Calculated properties

| compound | symmetry | theory | DOS near EF (about ±0.4 eV) [states/eV per atom] |
|---|---|---|---|
| Sc6Bi2SbTe3 | C2/m | HSE03 | 0.488 |